Formula & Symmetry & Method & Result \\
\hline
CoCrPaO$_6$ & P-1 & r2SCAN+U & density of states effective mass for electrons 8.2 m₀; N$_c$ at 300 K 5.9e+20 per cm³; energy distance to the next-lowest conduction band with the same spin orientation 0.05 eV; energy separation to the opposite-spin conduction band minimum 0.82 eV; effective mass (holes) 3.6 m₀; m$_{dh}$* 4.3 m₀ \\
AgSbH$_2$F$_8$ & P-1 & r2SCAN+rVV10 & density of states effective mass for electrons 0.66 m₀; N$_c$ at 300 K 1.3e+19 per cm³; gap to the next-higher conduction band 2.44 eV; m$_{dh}$* 32 m₀; valence band effective density of states N$_v$ at 300 K 4.6e+21 per cm³; energy offset between the first and second valence bands 0.21 eV \\
C$_9$H$_{16}$CuN$_2$O$_7$ & P-1 & r2SCAN+rVV10 & density of states effective mass for electrons 14 m₀; N$_c$ at 300 K 1.4e+21 per cm³; energy distance to the next-lowest conduction band with the same spin orientation 0.01 eV; energy separation to the opposite-spin conduction band minimum 1.17 eV; effective mass (holes) 20 m₀; m$_{dh}$* 11 m₀ \\
CaCd$_3$F$_8$ & Pm-3m & r2SCAN meta-GGA & density of states effective mass for electrons 0.46 m₀; N$_c$ at 300 K 7.9e+18 per cm³; gap to the next-higher conduction band 3.96 eV; effective mass (holes) 2.8 m₀; m$_{dh}$* 6.4 m₀; valence band effective density of states N$_v$ at 300 K 4.1e+20 per cm³ \\
C7H2ClF3O2 & P21/c & r2SCAN+rVV10 & density of states effective mass for electrons 2.3 m₀; N$_c$ at 300 K 8.8e+19 per cm³; gap to the next-higher conduction band 0.00 eV; effective mass (holes) 2.6 m₀; m$_{dh}$* 5.2 m₀; valence band effective density of states N$_v$ at 300 K 2.9e+20 per cm³ \\
RbCoRuF$_6$ & P-1 & r2SCAN+U & density of states effective mass for electrons 24 m₀; N$_c$ at 300 K 2.9e+21 per cm³; energy distance to the next-lowest conduction band with the same spin orientation 0.00 eV; energy separation to the opposite-spin conduction band minimum 0.98 eV; effective mass (holes) 5.9 m₀; m$_{dh}$* 5.7 m₀ \\
SrBi$_3$O$_4$Cl$_3$ & I4mm & r2SCAN+rVV10 & density of states effective mass for electrons 0.48 m₀; N$_c$ at 300 K 8.4e+18 per cm³; gap to the next-higher conduction band 0.89 eV; effective mass (holes) 1.8 m₀; m$_{dh}$* 2.4 m₀; valence band effective density of states N$_v$ at 300 K 9.4e+19 per cm³ \\
Tl$_3$SrNi$_2$F$_9$ & P-3m1 & r2SCAN+U & density of states effective mass for electrons 1.2 m₀; N$_c$ at 300 K 3.5e+19 per cm³; energy distance to the next-lowest conduction band with the same spin orientation 0.61 eV; effective mass (holes) 4.6 m₀; m$_{dh}$* 11 m₀; valence band effective density of states N$_v$ at 300 K 9.1e+20 per cm³ \\
BaB$_2$C$_2$ & I4/mcm & r2SCAN meta-GGA & density of states effective mass for electrons 1.0 m₀; N$_c$ at 300 K 2.6e+19 per cm³; gap to the next-higher conduction band 1.40 eV; effective mass (holes) 0.70 m₀; m$_{dh}$* 1.8 m₀; valence band effective density of states N$_v$ at 300 K 5.9e+19 per cm³ \\
BaSc$_2$O(BO$_3$)$_2$ & R32 & r2SCAN meta-GGA & density of states effective mass for electrons 0.65 m₀; N$_c$ at 300 K 1.3e+19 per cm³; gap to the next-higher conduction band 1.07 eV; effective mass (holes) 3.5 m₀; m$_{dh}$* 3.6 m₀; valence band effective density of states N$_v$ at 300 K 1.7e+20 per cm³ \\
Zr3Ni4Bi2Sb2 & I-42m & r2SCAN meta-GGA & density of states effective mass for electrons 2.1 m₀; N$_c$ at 300 K 7.5e+19 per cm³; gap to the next-higher conduction band 0.00 eV; effective mass (holes) 1.1 m₀; m$_{dh}$* 1.9 m₀; valence band effective density of states N$_v$ at 300 K 6.8e+19 per cm³ \\
MgCN$_2$ (magnesium cyanamide) & R-3m & r2SCAN meta-GGA & density of states effective mass for electrons 2.2 m₀; N$_c$ at 300 K 8.4e+19 per cm³; gap to the next-higher conduction band 3.02 eV; effective mass (holes) 1.6 m₀; m$_{dh}$* 3.2 m₀; valence band effective density of states N$_v$ at 300 K 1.5e+20 per cm³ \\
AgCuSO$_4$ & I-4 & r2SCAN meta-GGA & density of states effective mass for electrons 0.56 m₀; N$_c$ at 300 K 1.1e+19 per cm³; gap to the next-higher conduction band 4.24 eV; effective mass (holes) 3.2 m₀; m$_{dh}$* 3.5 m₀; valence band effective density of states N$_v$ at 300 K 1.7e+20 per cm³ \\
RbCaYCl$_6$ & P-31c & r2SCAN+rVV10 & density of states effective mass for electrons 13 m₀; N$_c$ at 300 K 1.1e+21 per cm³; gap to the next-higher conduction band 0.00 eV; effective mass (holes) 7.9 m₀; m$_{dh}$* 14 m₀; valence band effective density of states N$_v$ at 300 K 1.3e+21 per cm³ \\
NiInPaS$_3$ & Cmcm & r2SCAN meta-GGA & density of states effective mass for electrons 13 m₀; N$_c$ at 300 K 1.2e+21 per cm³; gap to the next-higher conduction band 0.00 eV; effective mass (holes) 3.3 m₀; m$_{dh}$* 4.9 m₀; valence band effective density of states N$_v$ at 300 K 2.7e+20 per cm³ \\
MgV4O10 & P-1 & r2SCAN+U & density of states effective mass for electrons 2.3 m₀; N$_c$ at 300 K 8.5e+19 per cm³; energy distance to the next-lowest conduction band with the same spin orientation 0.28 eV; energy separation to the opposite-spin conduction band minimum 0.51 eV; effective mass (holes) 3.4 m₀; m$_{dh}$* 3.9 m₀ \\
Ba$_3$MgH$_8$ & P6$_3$mc & r2SCAN meta-GGA & density of states effective mass for electrons 1.7 m₀; N$_c$ at 300 K 5.4e+19 per cm³; gap to the next-higher conduction band 0.00 eV; effective mass (holes) 1.6 m₀; m$_{dh}$* 1.5 m₀; valence band effective density of states N$_v$ at 300 K 4.8e+19 per cm³ \\
RbLuBeSe$_3$ & Cmcm & r2SCAN+rVV10 & density of states effective mass for electrons 0.64 m₀; N$_c$ at 300 K 1.3e+19 per cm³; gap to the next-higher conduction band 0.40 eV; effective mass (holes) 0.59 m₀; m$_{dh}$* 1.1 m₀; valence band effective density of states N$_v$ at 300 K 3e+19 per cm³ \\
CsNa$_3$Hg$_4$F$_{12}$ & Im-3 & r2SCAN meta-GGA & density of states effective mass for electrons 0.47 m₀; N$_c$ at 300 K 8.1e+18 per cm³; gap to the next-higher conduction band 3.04 eV; effective mass (holes) 1.5 m₀; m$_{dh}$* 6.1 m₀; valence band effective density of states N$_v$ at 300 K 3.8e+20 per cm³ \\
NaSrAlF$_6$ & Pna2$_1$ & r2SCAN meta-GGA & density of states effective mass for electrons 0.55 m₀; N$_c$ at 300 K 1e+19 per cm³; gap to the next-higher conduction band 0.31 eV; effective mass (holes) 21 m₀; m$_{dh}$* 14 m₀; valence band effective density of states N$_v$ at 300 K 1.3e+21 per cm³ \\
CaRuVO6 & No. 163 & r2SCAN meta-GGA & density of states effective mass for electrons 8.7 m₀; N$_c$ at 300 K 6.5e+20 per cm³; energy distance to the next-lowest conduction band with the same spin orientation 0.00 eV; effective mass (holes) 8.8 m₀; m$_{dh}$* 11 m₀; valence band effective density of states N$_v$ at 300 K 9.8e+20 per cm³ \\
La$_2$Ti$_3$O$_9$ & P2$_1$ & r2SCAN meta-GGA & density of states effective mass for electrons 7.1 m₀; N$_c$ at 300 K 4.8e+20 per cm³; gap to the next-higher conduction band 0.27 eV; effective mass (holes) 9.2 m₀; m$_{dh}$* 9.5 m₀; valence band effective density of states N$_v$ at 300 K 7.3e+20 per cm³ \\
RaSrGa4O8 & Imm2 & r2SCAN meta-GGA & density of states effective mass for electrons 0.35 m₀; N$_c$ at 300 K 5.2e+18 per cm³; gap to the next-higher conduction band 3.21 eV; effective mass (holes) 4.4 m₀; m$_{dh}$* 7.1 m₀; valence band effective density of states N$_v$ at 300 K 4.8e+20 per cm³ \\
NaBO$_2$ (sodium metaborate) & R-3c & r2SCAN meta-GGA & density of states effective mass for electrons 0.57 m₀; N$_c$ at 300 K 1.1e+19 per cm³; gap to the next-higher conduction band 2.20 eV; effective mass (holes) 1.8 m₀; m$_{dh}$* 2.1 m₀; valence band effective density of states N$_v$ at 300 K 7.9e+19 per cm³ \\